Calculated properties

| Compound | Symmetry | Method | Lowest ω_opt(Γ) (< 0 if imaginary) [cm^-1] | ab-plane electron-phonon resistivity at 300 K [micro-ohm cm] | c-axis ρe-ph at 300 K [micro-ohm cm] | Electron-phonon coupling strength λ | Mean free path le of conduction electrons at 300 K [nm] |
|---|---|---|---|---|---|---|---|
| ScMo5 | P4/mmm | PBEsol | 93.37 | 9.920 | 25.49 | 0.371 | 8.082 |